1. ordered Cd0.25Zn0.75Se0.5Te0.5 (010) surface (Cm), 10.5 Å thick: DFT-PBEsol CBM depth below vacuum 3.87 eV
2. CaMoO4 (calcium molybdenum oxide) (I41/amd), (110) surface, 5.2 Å thick: r2SCAN+rVV10 CBM depth below vacuum 3.51 eV
3. ordered Hg0.5Zn0.5S0.5Se0.5 (010) surface (Pm), 14.1 Å thick: vdW-DF2 CBM depth below vacuum 5.07 eV
4. AlNbO4 (P21212), (010) surface, 7.4 Å film: DFT (r2SCAN) CBM depth below vacuum 3.97 eV
5. CdBiS2Cl (C2/m), (100) surface, 12.7 Å film: DFT-PBEsol CBM depth below vacuum 4.22 eV
6. gamma′-gallium monoselenide, two-dimensional crystal, 3 layers thick: r2SCAN+D3(BJ) CBM depth below vacuum 3.82 eV [observed: GaSe (phase not stated): electron affinity = 3.35 eV]
7. Rb2KCoH6 (110) surface (Fm-3m), 11.7 Å thick: BEEF-vdW CBM depth below vacuum 2.51 eV
8. Pd3NiSe8 (C2/m), two-dimensional crystal, 1-layer: r2SCAN+D3(BJ) CBM depth below vacuum 4.93 eV
9. hexagonal barium dibromide (10-10) surface, 7.3 Å thick: DFT (r2SCAN) CBM depth below vacuum 2.24 eV
10. BeAg2SnS4 (100) surface (I-4), 8.4 Å thick: r2SCAN+D3(BJ) CBM depth below vacuum 3.69 eV
11. ordered In0.2Al0.8P0.2Sb0.8 (100) surface (I-4), 19.2 Å thick: WC CBM depth below vacuum 4.19 eV
12. HfSeHBr (R3m), two-dimensional crystal, 2 layers thick: DFT (LDA) (remark: doubtful) CBM depth below vacuum 5.52 eV
13. Sr2AsCl (11-20) surface (R-3m), 4.5 Å thick: r2SCAN+SOC CBM depth below vacuum 2.11 eV
14. Sr2Sb2Te (I4/mmm), (100) surface, 4.3 Å film: DFT-PBEsol CBM depth below vacuum 3.30 eV
15. CuHg2InSe4 (010) surface (Cm), 8.4 Å thick: hybrid DFT (HSE06) CBM depth below vacuum 4.23 eV
16. GeSe (germanium(II) selenide), two-dimensional crystal: hybrid DFT (HSE06) (remark: doubtful) CBM depth below vacuum 3.11 eV
17. Hf2TiSiC4 (11-20) surface (P3m1), 5.1 Å thick: DFT-PBEsol CBM depth below vacuum 2.80 eV
18. ordered Mg0.5Hg0.5Te (110) surface (I-42d), 11.4 Å thick: DFT-PBEsol CBM depth below vacuum 4.00 eV
19. ScAg2InO4 (10-10) surface (P-3m1), 8.4 Å thick: hybrid DFT (HSE06) CBM depth below vacuum 4.00 eV
20. Cd4SnS5 (100) surface (I4/mmm), 7.7 Å thick: DFT-PBEsol CBM depth below vacuum 4.57 eV
21. ordered MoSe1.6Te0.4, neutral Te-on-Se antisite (site 4 of 8) in a sheet, supercell size: 30 atoms: r2SCAN+rVV10 (remark: doubtful) CBM depth below vacuum 3.90 eV
22. HgS (P42/mnm), (101) surface, 14.4 Å film: DFT (LDA) CBM depth below vacuum 4.21 eV
23. UCrO4 (P21/c), (001) surface, 10.7 Å film: DFT (r2SCAN) (remark: doubtful) CBM depth below vacuum 3.09 eV
24. TaGaOCl4, sheet: DFT-PBEsol CBM depth below vacuum 5.04 eV
25. CuIrS2 (010) surface (P21/m), 12.5 Å thick: HSE12 CBM depth below vacuum 4.49 eV
26. ZrSn2S5Se (Cm), two-dimensional crystal, 1-layer: DFT (LDA) CBM depth below vacuum 5.87 eV
27. BiSb2GaTe6 (Cm), two-dimensional crystal, 2 layers thick: HSE06+D3 CBM depth below vacuum 4.29 eV
28. CsHIF7 (100) surface (P-1), 10.2 Å thick: DFT-PBEsol CBM depth below vacuum 3.12 eV
29. Cs2MgCl4 (100) surface (I4/mmm), 10.1 Å thick: DFT (LDA) CBM depth below vacuum 1.27 eV
30. ZrMoO4 (110) surface (I41/amd), 7.0 Å thick: DFT-PBEsol CBM depth below vacuum 3.22 eV
31. alpha-tellurium(IV) oxide (100) surface, 7.3 Å thick: HSE03 CBM depth below vacuum 2.42 eV
32. As2O3 (diarsenic trioxide) (C2), two-dimensional crystal, 1-layer: r2SCAN+D3(BJ) CBM depth below vacuum 1.76 eV